Computed values

Calculations on Pb3Sn3S2Se4 (P-3m1) with rev-vdW-DF2 (remark: doubtful: it includes the strain energy of another functional's geometry) yield an energy of formation of -0.57 eV/atom.
With HSE06, we obtain for HgAu5Cu2 (I4/mmm) (remark: doubtful: the cell and its end members may not have kept one structure) an energy of mixing from Au3Cu and Hg3Cu in the Pm-3m structure of -20.28 meV/atom.
Calculations on ordered BaTe0.75S0.25 (Pm-3m) with r2SCAN (remark: without LO-TO splitting) yield a top optical phonon of 116 cm-1.
With LDA, we obtain for 1T-niobium disulfide a density of states within about 0.4 eV of the Fermi level of 0.540 states/eV per atom.
With HSE06+BSE, we obtain for LiAg2AlF6 (Fm-3m) a binding energy of the lowest direct exciton of 1.847 eV and a refractive index at 589 nm with excitons of 1.640.
With HSE06, we obtain for ordered AlP0.5As0.5 (R-3m) (cell parameters taken from Ga2PAs) a computed smallest direct gap of 1.238 eV.
With PBEsol+DMFT, we obtain for Na2MoBr6 (R-3) (-4.5% axial strain in the [11-20] direction) a computed band gap of 0.00 eV.
Calculations on AgAlB4 (Immm) with PBEsol yield a volume of 9.3 Å³/atom.
With PBEsol, we obtain for Na2HfBr2I4 (C2/m) a mean electronic relative permittivity of 4.129 and a long-wavelength refractive index (mean over directions) of 2.032.
With PET-OMat-S (machine-learned potential), we obtain for rhombohedral barium titanate (+0.5% axial strain in the [11-20] direction) an energy relative to the unstrained cell of 0.064 meV/atom and a uniaxial stress, positive in tension of 0.196 GPa.
With HSE06, we obtain for gallium niobate (C2/m) ((001) in-plane biaxial strain of +1.5%) a computed smallest direct gap of 5.304 eV.
With LDA, we obtain for RhPt2Zn (Cmmm) a transverse speed of sound in a polycrystal of 2.573 km/s and an elastic Debye temperature of 357.4 K.